Simulation summary

Within HSE06+D3, HgH2PO4 in P21/c is found to have a calculated band gap of 4.74 eV.
Within r2SCAN+rVV10, TlGeH in P-3m1 is found to have a calculated band gap of 0.00 eV.